{"formula": "freestanding (010)-oriented Hf0.5Zr0.5O2 thin film 6 cation layers thick, cut from the ferroelectric orthorhombic Pca2_1 phase", "case": "bare faces, alternately stacked Hf and Zr planes, polar direction parallel to c", "xc": "r2SCAN on r2SCAN+rVV10 geometries", "remark": "not checked against measurements; it may have no barrier to the lower form; only metastable", "surface energy (mean of both faces) [J/m²]": 1.96, "energy relative to the bulk monoclinic (P21/c) phase [meV per cation]": 596.6, "magnitude of the difference between its faces' vacuum levels [eV]": 0.00}